Simulation summary

Within r²SCAN, from the optical spectrum, Ge1 Li1 Mg2 in Fm-3m, no. 225 is found to have a ħω_p (Drude) of 6.65 eV.

Cu1 Ge1 O7 Tb3 in P63, no. 173 was studied in HSE06 (remark: 4f levels left out), where its calculated direct gap Eg^dir equals 3.55 eV.